DFT results

Crystal & Space group & Case & Method & Remark & Surface energy per unit area [J m⁻²] \\
\hline
monoclinic strontium copper hafnium selenide (Sr2Cu2HfSe5) & C2/m, #12 & (010) face, 8.0 Å thick film & optPBE-vdW & doubtful: it includes the strain energy of another functional's geometry & 0.56 \\
tetragonal intermetallic V4Pt5Au & P4/mmm, #123 & (110) face, 7.6 Å thick film & WC & doubtful: it includes the strain energy of another functional's geometry & 2.85 \\
Y2CuAs2 & P63/mmc & (11-20) surface, 4.1 Å film & SOGGA & doubtful: it includes the strain energy of another functional's geometry & 1.36 \\
tetragonal intermetallic TaPt2 & I4/mmm, #139 & (001) face, 12.6 Å thick film & r2SCAN & - & 2.42 \\
cubic magnesium copper phosphide (MgCuP) & F-43m, #216 & (110) face, 10.2 Å thick film & r2SCAN & - & 0.84 \\
Hf2S & P63/mmc & (10-11) surface, 11.2 Å film & r2SCAN & - & 2.02 \\
hexagonal intermetallic Co2Pd & P-62m, #189 & (10-10) face, 11.7 Å thick film & HSEsol & doubtful: it includes the strain energy of another functional's geometry & 1.54 \\
tetragonal intermetallic VPt8 & I4/mmm, #139 & (110) face, 17.6 Å thick film & HSEsol & doubtful: it includes the strain energy of another functional's geometry & 2.11 \\
orthorhombic hafnium molybdenum platinum silicide (Hf2MoPtSi2) & Pmc2_1, #26 & (110) face, 10.1 Å thick film & HSE06 & doubtful: it includes the strain energy of another functional's geometry & 2.52 \\
Li2PtO3 & C2/m & (010) surface, 13.5 Å film & HISS & doubtful: it includes the strain energy of another functional's geometry & 3.79 \\
trigonal magnesium beryllium zinc telluride (MgBeZn2Te4) & P3m1, #156 & (11-20) face, 4.2 Å thick film & MACE-MPA-0 (machine-learned potential) & - & 0.17 \\
Zr3ZnO & Cmcm & (110) surface, 6.5 Å film & r2SCAN & - & 1.90 \\
orthorhombic intermetallic Pd3Ag4 & Immm, #71 & (010) face, 7.9 Å thick film & HSE06 & doubtful: it includes the strain energy of another functional's geometry & 1.14 \\
VPtGa & I4mm & (110) surface, 9.8 Å film & r2SCAN & - & 1.84 \\
antifluorite rubidium(I) oxide & - & (110) face, 19.0 Å thick film & HSE06 & - & 0.26 \\
cubic intermetallic PtZnIn & F-43m, #216 & (110) face, 8.7 Å thick film & r2SCAN+SOC & doubtful: it includes the strain energy of another functional's geometry & 1.00 \\
Rb2TiCl4Br2 & I4/mmm & (101) surface, 11.7 Å film & r2SCAN & - & 0.08 \\
RuRh2Ga3 & P4/mmm & (110) surface, 8.5 Å film & PET-MAD-S 1.6 (machine-learned potential) & - & 1.70 \\
tetragonal niobium palladium silicide (Nb2PdSi2) & P4/mbm, #127 & (100) face, 12.8 Å thick film & HSE06 & doubtful: it includes the strain energy of another functional's geometry & 2.54 \\
tetragonal intermetallic BaSr8Ca4 & I4/m, #87 & (100) face, 7.4 Å thick film & SevenNet-l3i5 (machine-learned potential) & - & 0.17 \\
TaMo & C2/m & (010) surface, 6.8 Å film & EAM (force field) & - & 2.14 \\
ScPtAgZn & F-43m & (110) surface, 9.0 Å film & r2SCAN+rVV10+SOC & - & 1.36 \\
orthorhombic intermetallic Ag2In & Pnma, #62 & (010) face, 8.4 Å thick film & LDA & doubtful: it includes the strain energy of another functional's geometry & 1.05 \\
tetragonal intermetallic IrCu8 & I4/mmm, #139 & (110) face, 10.8 Å thick film & PET-OMAD-S (machine-learned potential) & - & 1.83 \\
tetragonal intermetallic ZrAu & P4/nmm, #129 & (100) face, 12.3 Å thick film & r2SCAN+SOC & doubtful: it includes the strain energy of another functional's geometry & 1.94 \\
cubic intermetallic PdHg & P2_13, #198 & (001) face, 13.0 Å thick film & MS-PBEl & doubtful: it includes the strain energy of another functional's geometry & 0.63 \\
tetragonal copper tin antimonide (CuSnSb2) & I-42d, #122 & (110) face, 6.5 Å thick film & HSE06 & doubtful: it includes the strain energy of another functional's geometry & 0.53 \\
orthorhombic intermetallic SrCuZn3 & Cmcm, #63 & (100) face, 6.0 Å thick film & PBEsol & - & 0.86 \\
tetragonal niobium sulfide (Nb5S2) & I4/mmm, #139 & (110) face, 7.1 Å thick film & SCAN+rVV10 & doubtful: it includes the strain energy of another functional's geometry & 1.81 \\
monoclinic intermetallic Pd6Au5Ag & P2/m, #10 & (001) face, 6.9 Å thick film & r2SCAN & - & 1.21 \\
monoclinic ordered Mg0.5Hg0.5S & Cm, #8 & (010) face, 7.6 Å thick film & PET-OMAD-S (machine-learned potential) & - & 0.37 \\
monoclinic titanium nitride (Ti6N5) & C2/m, #12 & (110) face, 8.5 Å thick film & PBEsol & - & 2.75 \\